Calculated properties

## Ca6Ag6SbAsP4 [P-6]
PBEsol results
Hill-averaged shear modulus GH: 42.73 GPa
modulus of elasticity (Hill average): 107.1 GPa
maximum zone-centre vibrational frequency of the computational cell: 265.1 cm^-1
formation energy referenced to the P-62m phases of Ca3Ag3AsP2 and Ca3Ag3SbP2: 3.851 meV per atom
Hill-averaged Poisson ratio: 0.253
speed of sound (longitudinal, polycrystalline): 4.839 km/s

## SiSn [Pmma, No. 51], (100)-oriented surface, 16.6 Å slab, dangling bonds saturated with H
HSE06 results
IP: 4.7 eV